First-principles data

Task: estimate the r²SCAN result for YAg2CuF8 (space group P-1).
Answer: formation energy -2.43 eV per atom

Task: estimate the r²SCAN+U result for Li5Ni4MnO10 (space group P-1).
Answer: magnetisation 0.55 T

Task: estimate the r²SCAN result for Fe2PtAl (space group F-43m).
Answer: absorption of a small sphere in water (400 to 700 nm) 17 μm²/μm³ and absorption of a small sphere in water (700 to 1350 nm) 6.0 μm²/μm³

Q: What does r²SCAN+U give for MgTi2O4 (space group P1)?
A: The elastic constant (C11) is 252 GPa, the elastic constant (C12) is 97.2 GPa, the elastic constant (C13) is 132 GPa, the elastic constant (C22) is 272 GPa, the elastic constant (C23) is 135 GPa and the elastic constant (C33) is 259 GPa.

Q: What does r²SCAN give for Nb3TeS (space group P21/m)?
A: The unscreened plasma energy of free electrons is 2.45 eV, the least unscreened plasma energy over polarisations is 1.76 eV, the lowest plasmon is 20.39 eV, the sunlight absorbed by an opaque piece is 48 %, the daylight through a 10 nm film is 22 % and the width of hyperbolic range is 0.00 eV.

Q: What does r²SCAN+rVV10 give for BaLaSb2Se6 (space group P21/c)?
A: The volume is 28.4 Å³ per atom.

Q: What does r²SCAN give for Ta2VRu (space group P4/mmm)?
A: The mean Bader charge (Ta) is 0.47 e, the mean Bader charge (V) is 0.35 e and the mean Bader charge (Ru) is -1.30 e.

Task: estimate the r²SCAN result for Lu3Mg2MnS8 (space group R-3m).
Answer: plasma frequency 0.92 eV, rms Fermi velocity 1.87 ×10⁵ m/s, resistivity times mean free path 120 ×10⁻¹⁶ Ω m², lowest plasma frequency 0.84 eV, highest plasma frequency 1.05 eV and resistivity times mean free path along best axis 93.1 ×10⁻¹⁶ Ω m²

Task: estimate the r²SCAN result for MgZr3Fe8 (space group R3m).
Answer: volume 14.6 Å³ per atom

Task: estimate the r²SCAN result for Cu7Ag (space group P4/mmm).
Answer: electrons per atom (filled shells, Cu 3d) 9.8, band centre from the Fermi level (filled shells, Cu 3d) -2.94 eV, electrons per atom (filled shells, Ag 4d) 9.8 and band centre from the Fermi level (filled shells, Ag 4d) -5.29 eV

Task: estimate the r²SCAN result for Ca7Sb3O2 (space group I4/mmm).
Answer: formation energy -1.84 eV per atom

Q: What does r²SCAN+rVV10 give for Zn3MnCr8Te16 (space group R3m)?
A: The magnetisation is 0.46 T and the spin polarisation at Fermi level is 92 %.

Task: estimate the r²SCAN result for Cu2Au4GaSb (space group R-3m).
Answer: mean Bader charge (Cu) 0.37 e, mean Bader charge (Au) -0.50 e, mean Bader charge (Ga) 0.75 e and mean Bader charge (Sb) 0.52 e

Q: What does r²SCAN give for Ti5Al2C2N (space group R-3m)?
A: The interband ε2 (3 eV) is 15 and the interband ε2 (5 eV) is 12.

Q: What does r²SCAN give for Sr2MgRhO6 (space group I4/m)?
A: The hole mass (in the ab plane) is 3.0 m_e and the hole mass (along c) is 13 m_e.

Q: What does r²SCAN give for Zr4Co7Ge6 (space group Im-3m)?
A: The mean Bader charge (Zr) is 1.64 e, the mean Bader charge (Co) is -0.41 e and the mean Bader charge (Ge) is -0.61 e.